First-principles data

LDA gives Ba2MgRh (R3m, rhombohedral) a density of states within about 0.2 eV of the Fermi level of 0.934 states/eV per atom and a mean Fermi velocity of 2.833 10⁵ m/s.
PBEsol predicts that CaY2Ru (P4/mmm, tetragonal) has a density of states within about 0.2 eV of the Fermi level of 0.731 states/eV per atom, a shear modulus (Hill average) of 23.82 GPa, a Young's modulus (Hill average) of 61.41 GPa, an elastic constant C11 of 132.2 GPa, an elastic constant C12 of 11.45 GPa and an elastic constant C13 of 24.02 GPa.
optB86b-vdW predicts that TiPdP (P-62m) (on the lattice of ScPdP) has a density of states within about 0.2 eV of the Fermi level of 0.966 states/eV per atom.
HSE06 predicts that Sc3InS (Pm-3m, cubic) has a density of states within about 0.2 eV of the Fermi level of 0.411 states/eV per atom.